Crystal	Symmetry	System	Method	Remark	Result
UPb2	Cmmm, orthorhombic	-	DFT (PBEsol)	-	density of states within about 0.2 eV of the Fermi level 2.192 states/eV per atom; spin polarisation near the Fermi level 69.44 %; largest spin moment on one atom 2.393 μB
YPd2Au8	C2/m	(100) surface, 21.6 Å film	DFT (PBEsol)	-	density of states within about 0.2 eV of the Fermi level 0.392 states/eV per atom
Zr4AuAg	P4/mmm, tetragonal	(1 1 0) slab, 9.2 Å thin film	DFT (PBEsol)	-	density of states within about 0.2 eV of the Fermi level 1.397 states/eV per atom
Sn5BiSe6	C2/m, monoclinic	(0 1 0) slab, 12.4 Å thin film	DFT (PBEsol)	-	density of states within about 0.2 eV of the Fermi level 0.315 states/eV per atom
Y3Sb2Te	P-3m1	-	OFR2	-	density of states within about 0.2 eV of the Fermi level 0.318 states/eV per atom
CaVB4	P6/mmm, hexagonal	-	r2SCAN+rVV10	-	density of states within about 0.2 eV of the Fermi level 0.377 states/eV per atom
HfNi4P2	P42/mnm, tetragonal	(0 0 1) slab, 5.3 Å thin film	DFT (PBEsol)	-	density of states within about 0.2 eV of the Fermi level 0.892 states/eV per atom
AuNiSb	F-43m, cubic	(1 1 0) slab, 10.6 Å thin film	MS-B86bl	doubtful	density of states within about 0.2 eV of the Fermi level 0.624 states/eV per atom
ordered Zr0.5Ti0.5Si2	Pmma, orthorhombic	(1 1 0) slab, 7.6 Å thin film	HSE06 hybrid DFT	-	density of states within about 0.2 eV of the Fermi level 0.251 states/eV per atom
BaRuZnP	-	(100) thin film, ≈8-Å-thick layer with the outermost Ru substituted by Ni, indices in the ordered crystal's lattice basis	DFT (PBEsol)	-	density of states within about 0.2 eV of the Fermi level 0.463 states/eV per atom
Rh2AsBi	P21/c, monoclinic	(0 1 0) slab, 9.8 Å thin film	HSE06 hybrid DFT	-	density of states within about 0.2 eV of the Fermi level 0.194 states/eV per atom
WRu2Zn	P4/mmm	-	DFT (PBEsol)	-	density of states within about 0.2 eV of the Fermi level 0.525 states/eV per atom; mean Fermi velocity 3.991 10⁵ m/s; shear modulus (Hill average) 93.84 GPa; Young's modulus (Hill average) 250.9 GPa; elastic constant C11 334.5 GPa; elastic constant C12 254.7 GPa
Pd2AuBi	Fm-3m, cubic	-	HSE06 hybrid DFT	-	density of states within about 0.2 eV of the Fermi level 0.273 states/eV per atom; mean Fermi velocity 10.58 10⁵ m/s
Ca4AuZn	P4/mmm, tetragonal	(1 0 1) slab, 10.5 Å thin film	r2SCAN meta-GGA	-	density of states within about 0.2 eV of the Fermi level 0.926 states/eV per atom
Co4Ni	Immm	-	PBEsol+SOC	-	density of states within about 0.2 eV of the Fermi level 1.111 states/eV per atom; largest spin moment on one atom 1.634 μB; largest orbital moment on one atom, in size 0.076 μB
ordered Hf0.5Zr0.5N	P-6m2, hexagonal	-	DFT (PBEsol)	-	density of states within about 0.2 eV of the Fermi level 0.261 states/eV per atom; shear modulus (Hill average) 166.1 GPa; Young's modulus (Hill average) 414.5 GPa; elastic constant C11 528.5 GPa; elastic constant C12 152.1 GPa; elastic constant C13 135.8 GPa
Mg4ZnIn5	P4/mmm	-	r2SCAN meta-GGA	doubtful	density of states within about 0.2 eV of the Fermi level 0.334 states/eV per atom
Ni3AgSn2Sb	Cm, monoclinic	(0 1 0) slab, 4.1 Å thin film	GAM	-	density of states within about 0.2 eV of the Fermi level 0.694 states/eV per atom
Mo2AsS2	P21/m	(010) surface, 7.9 Å film	r2SCAN+rVV10	-	density of states within about 0.2 eV of the Fermi level 0.335 states/eV per atom
Mn2Zn5	C2/c, monoclinic	(0 0 1) slab, 10.2 Å thin film	r2SCAN+rVV10	not the ground state	density of states within about 0.2 eV of the Fermi level 0.447 states/eV per atom; spin polarisation near the Fermi level -33.93 %; largest spin moment on one atom 4.306 μB
NbVRu2	P4/mmm, tetragonal	(1 1 0) slab, 4.1 Å thin film	r2SCAN+rVV10	-	density of states within about 0.2 eV of the Fermi level 1.364 states/eV per atom
BaCoSi2	-	(100) film, about 10 Å thick (on the ordered crystal's own axes), with La for the outermost Ba	SOGGA	-	density of states within about 0.2 eV of the Fermi level 0.859 states/eV per atom
BaIr2Sn2	I4/mmm, tetragonal	(1 0 0) slab, 8.9 Å thin film	r2SCAN meta-GGA	-	density of states within about 0.2 eV of the Fermi level 0.495 states/eV per atom
Ta2AuAl	P4mm	-	HSEsol	-	density of states within about 0.2 eV of the Fermi level 0.382 states/eV per atom; mean Fermi velocity 5.237 10⁵ m/s
CaYPt2	Amm2	-	N12	-	density of states within about 0.2 eV of the Fermi level 0.443 states/eV per atom; mean Fermi velocity 5.168 10⁵ m/s
YAlSi2	P-3m1, trigonal	(10-11) slab, 6.7 Å thin film	r2SCAN meta-GGA	-	density of states within about 0.2 eV of the Fermi level 0.556 states/eV per atom
Mg2NbPd3	P4/mmm, tetragonal	(1 0 1) slab, 8.5 Å thin film	HSE06 hybrid DFT	-	density of states within about 0.2 eV of the Fermi level 0.453 states/eV per atom
Ti2TaNbC4	P4mm, tetragonal	-	DFT (PBEsol)	-	density of states within about 0.2 eV of the Fermi level 0.265 states/eV per atom; shear modulus (Hill average) 216.5 GPa; Young's modulus (Hill average) 523.1 GPa; elastic constant C11 585.6 GPa; elastic constant C12 205.2 GPa; elastic constant C13 114.5 GPa
In3AsS2	Immm	(100) surface, 7.9 Å film	DFT-LDA	-	density of states within about 0.2 eV of the Fermi level 0.200 states/eV per atom
SrMgIrO6	P312, trigonal	-	rMS-RPBEl	-	density of states within about 0.2 eV of the Fermi level 0.614 states/eV per atom
MgPt2Zn2Ga2	R-3m, rhombohedral	(11-20) slab, 10.8 Å thin film	HSE06 hybrid DFT	-	density of states within about 0.2 eV of the Fermi level 0.335 states/eV per atom
VIr2Zn	P4/mmm, tetragonal	(1 1 0) slab, 3.9 Å thin film	HSEsol	-	density of states within about 0.2 eV of the Fermi level 0.580 states/eV per atom